When ordered Ga₀.₅Al₀.₅N [P3m1] is calculated with PET-OMAD-S+D3(BJ) (machine-learned potential), the volume per atom is 10.7 Å^3/atom.
We ran PBE+D3(BJ) on 1T-TiSe2 [P-3m1] (+0.75% biaxial strain in the (0001) plane) and found that its average DOS within approximately ±0.2 eV of the Fermi level is 0.308 states/eV per atom, its average Fermi velocity is 4.023 10⁵ m/s, its energy relative to the unstrained structure is 0.734 meV/atom and its average in-plane stress (tensile positive) is 0.985 GPa.
We ran PBEsol on A15 V₃Si (at a pressure of 8 GPa) and found that its lowest zone-center optical phonon frequency (negative if imaginary) is 107.2 cm^-1.
When MgZrRuIn [F-43m] is calculated with SevenNet-l3i5 (machine-learned potential), the E_form is -0.17 eV atom⁻¹.
We ran r²SCAN on TiSiO4 [F-43m] (on the lattice of GeSiO4) and found that its calculated direct gap Eg,dir is 5.371 eV.
When ErTlSe₂ [R3̄m] is calculated with PBEsol (remark: doubtful), the average DOS within approximately ±0.2 eV of the Fermi level is 0.966 states/eV per atom and the electron spin polarization in an energy window around EF is -74.88 %.
We ran rSCAN on Sr₂CuO₄ [I4/mmm] (uniaxial strain ε = +3% along [001]) and found that its calculated energy band gap is 0.00 eV.
When CuZr [Pm-3m] is calculated with LDA, the volume per atom is 16.3 Å^3/atom.